First-principles data

When cadmium substituting for iridium (site 1 of 2) in FeIr3 [No. 123] (1 out of 24) is calculated with DFT (r2SCAN), the density of states within about 0.4 eV of the Fermi level is 0.876 states/eV per atom, the net spin moment of the cell is 0.001 μB and the largest spin moment on one atom is 3.137 μB.
When GdNi2 [Fd-3m] is calculated with DFT-PBEsol, the density of states within about 0.4 eV of the Fermi level is 0.699 states/eV per atom, the spin polarisation near the Fermi level is -2.79 % and the largest spin moment on one atom is 6.984 μB.
We ran r²SCAN-L on a neutral vacancy on the iridium sublattice in IrRh6Zn [No. 123] (calculated in a cell of 32 atoms) and found that its density of states within about 0.4 eV of the Fermi level is 1.157 states/eV per atom.
We ran DFT (r2SCAN) on Hf substituting for Co in Co [Fm-3m] (3.7% Hf) and found that its density of states within about 0.4 eV of the Fermi level is 0.754 states/eV per atom, its spin polarisation near the Fermi level is -64.94 %, its net spin moment of the cell is 45.87 μB and its largest spin moment on one atom is 1.974 μB.
When Cu substituting for Au in Sc5Co2Au [Fmmm] (1 in 4) is calculated with optPBE-vdW, the density of states within about 0.4 eV of the Fermi level is 1.106 states/eV per atom.
When a neutral silicon-on-phosphorus antisite in La6SiP2S3 [No. 12] (calculated in a cell of 36 atoms) is calculated with vdW-DF3-opt2, the density of states within about 0.4 eV of the Fermi level is 0.324 states/eV per atom.
We ran DFT (r2SCAN) on ZrMn2Pd9 [No. 123] and found that its density of states within about 0.4 eV of the Fermi level is 0.651 states/eV per atom, its spin polarisation near the Fermi level is -4.02 % and its largest spin moment on one atom is 4.093 μB.
When a neutral Pd vacancy (site 3 of 3) in Pd5Au [C2/m] (36-atom cell) is calculated with r²SCAN+SOC, the density of states within about 0.4 eV of the Fermi level is 1.470 states/eV per atom.
We ran DFT-PBEsol on Sn substituting for Al in ZrRuAl [P31m] (1 in 9) and found that its density of states within about 0.4 eV of the Fermi level is 0.668 states/eV per atom.
When nitrogen substituting for oxygen in cubic SrFeO3 (1 out of 24) is calculated with DFT-PBEsol, the density of states within about 0.4 eV of the Fermi level is 0.295 states/eV per atom, the spin polarisation near the Fermi level is -11.85 %, the net spin moment of the cell is 26.73 μB and the largest spin moment on one atom is 2.702 μB.
We ran rVV10 on Br substituting for Te (next to 1 Mo and 2 Ta) in TaMo3Se6Te2 [P1] (1 in 4) and found that its density of states within about 0.4 eV of the Fermi level is 0.269 states/eV per atom.
We ran DFT-PBEsol on a neutral interstitial hydrogen atom in NiGe2 [No. 225] (calculated in a cell of 24 atoms) and found that its density of states within about 0.4 eV of the Fermi level is 0.383 states/eV per atom.
When WRuNi2 [P4/mmm] is calculated with HSEsol, the density of states within about 0.4 eV of the Fermi level is 0.497 states/eV per atom, the shear modulus (Hill average) is 146.8 GPa, the Young's modulus (Hill average) is 381.2 GPa, the elastic constant C11 is 463.1 GPa, the elastic constant C12 is 286.9 GPa and the elastic constant C13 is 227.2 GPa.
When a neutral vacancy on the gold sublattice (site 1 of 2) in ordered Zr1.5Ti1.5Au [No. 25] (calculated in a cell of 32 atoms) is calculated with hybrid DFT (HSE06), the density of states within about 0.4 eV of the Fermi level is 0.681 states/eV per atom.
When a neutral vacancy on the scandium sublattice (13-fold site) in ordered Sc4.5Al1.5N [No. 164] (calculated in a cell of 28 atoms) is calculated with hybrid DFT (HSE06), the density of states within about 0.4 eV of the Fermi level is 0.549 states/eV per atom.
We ran DFT (r2SCAN) on a neutral molybdenum-on-vanadium antisite (next to 4 Mo, 4 Pd and 6 V) in V3Mo2Pd [No. 123] (calculated in a cell of 24 atoms) and found that its density of states within about 0.4 eV of the Fermi level is 0.902 states/eV per atom.
When ordered Hf0.2Ti0.8N [No. 139] is calculated with DFT (r2SCAN), the density of states within about 0.4 eV of the Fermi level is 0.411 states/eV per atom.
When Ta2Nb2Ir5 [No. 71] is calculated with rVV10 (remark: doubtful: the cells may differ in a second way, such as a distortion that only some of them made, so their differences needn't come from the stated change), the density of states within about 0.4 eV of the Fermi level is 0.606 states/eV per atom.
When WGe2 [No. 180] is calculated with MS0, the density of states within about 0.4 eV of the Fermi level is 0.290 states/eV per atom.
We ran HSE12s on a neutral Ni-on-Si antisite in SrNi3Si2 [P63/mmc] (36-atom cell) and found that its density of states within about 0.4 eV of the Fermi level is 0.369 states/eV per atom.
We ran hybrid DFT (HSE06) on a neutral titanium-on-palladium antisite in TiPdZnAl [No. 216] (calculated in a cell of 32 atoms) and found that its density of states within about 0.4 eV of the Fermi level is 0.285 states/eV per atom.
We ran DFT-PBEsol on Mg2Y2AgAu3 [I4mm] and found that its density of states within about 0.4 eV of the Fermi level is 0.535 states/eV per atom, its shear modulus (Hill average) is 31.61 GPa, its Young's modulus (Hill average) is 84.09 GPa, its highest zone-centre vibration of the computed cell is 233.1 cm⁻¹, its energy of mixing from MgYAu2 and MgYAg2 in the P4/mmm structure is -6.803 meV/atom and its Poisson's ratio (Hill average) is 0.330.
When TiNi5 [Cmmm] is calculated with SOGGA, the density of states within about 0.4 eV of the Fermi level is 1.099 states/eV per atom.
We ran rMS-RPBEl on Bi substituting for Nb (site 1 of 2) in HfTaNb4N6 [P-6m2] (25% Bi) and found that its density of states within about 0.4 eV of the Fermi level is 0.262 states/eV per atom.